DFT results

Formula  System  Functional  Remark  Result
methylated amorphous SiO$_2$ as a model for SiOCH, with 2.8 Si–CH$_3$ nm⁻² and 1.4 OH nm⁻²  reaction O-H* + Si2Cl6 → O-Si(SiCl3)Cl2* + HCl, supercell area of 1.45 nm²  ωB97M-V//r2SCAN+rVV10  not checked against measurements; one patch of a glass that a learned potential made; the slab may have a lower form  reaction energy with the products still adsorbed, referenced to the separated reactants -0.85 eV; ΔE$_{rxn}$ (separated reactants → separated products) -0.69 eV; product desorption energy 0.16 eV
a-Si$_3$N$_4$ surface bearing 4.3 NH$_2$ groups and 4.3 NH groups per nm²  reaction N-[C4H8O]* + Hf(NEtMe)4 → N-Hf(NEtMe)3* + [C4H8O]NEtMe* (Hf(NEtMe)4 = tetrakis(ethylmethylamido)hafnium) at a full inhibitor layer of butanal (bound by butanal → C4H8O*; 0.9 per nm²), supercell area of 1.16 nm²  rev-vdW-DF2//r2SCAN+rVV10  not checked against measurements; its edge-sharing tetrahedra may be unusually reactive; one patch of a glass that a learned potential made; the slab has a lower form  reaction energy with the products still adsorbed, referenced to the separated reactants 0.05 eV
MoCl dissociation step (MoCl(a) → Mo(a) + Cl(a)) on Mo(321) with an existing silicon adlayer of 16.2 atoms/nm²  A = 1.11 nm²  RPBE//rev-vdW-DF2  this method puts whole depositions too far uphill; the surface itself rearranges; the layer rearranges into a higher form than its reference, and a lower one may exist  reaction energy E$_{rxn}$, non-interacting separate adsorbates 0.13 eV
the reaction cyclo[C(CHC)CHCHCHCH]* → CHCHCHCHCCHC* on Ru(10-11)  -  optB88-vdW//rev-vdW-DF2  not checked against measurements  reaction energy E$_{rxn}$, non-interacting separate adsorbates 0.16 eV
SiH$_2$F$_2$* ⟶ SiH$_2$F* + F* at the Si-terminated (011) facet of RhSi (MnP structure type, lattice constants b < a < c)  -  rev-vdW-DF2  not checked against measurements  reaction energy E$_{rxn}$, non-interacting separate adsorbates -0.91 eV
H$_2$* → 2 H* on the Si-terminated (111) surface of CoSi$_2$  -  RPBE//rev-vdW-DF2  not checked against measurements  reaction energy E$_{rxn}$, non-interacting separate adsorbates -0.55 eV
transfer of an acetylacetonate ligand from Rh(acac)(CO)* to the Rh(211) surface, leaving Rh(CO)*  acac: acetylacetonate  rev-vdW-DF2  this method puts whole depositions too far uphill  reaction energy E$_{rxn}$, non-interacting separate adsorbates -0.15 eV
hydrogen-terminated silicon (110) surface with one H atom on each topmost Si  reaction Si-H* + PCl3 → Si-Cl* + PHCl2, supercell area of 1.25 nm²  rev-vdW-DF2//r2SCAN+rVV10  not checked against measurements  reaction energy with the products still adsorbed, referenced to the separated reactants -0.78 eV; ΔE$_{rxn}$ (separated reactants → separated products) -0.52 eV; product desorption energy 0.26 eV